Simulation summary

compound  symmetry  theory  remark  mixing energy relative to Hf$_{3}$As$_{2}$S$_{3}$ and Hf$_{3}$P$_{2}$S$_{3}$ in the P$\bar{6}$2m structure [meV per atom]
Hf$_{3}$AsPS$_{3}$  P$\bar{6}$  optB88-vdW  doubtful: the cell and its end members may not have kept one structure  -0.884